* beta-sodium disulfide (space group P63/mmc): r2SCAN meta-GGA elastic tensor component C11 57.4 GPa, elastic tensor component C12 25.1 GPa, elastic tensor component C13 9.9 GPa, elastic tensor component C33 51.2 GPa, elastic tensor component C44 14.5 GPa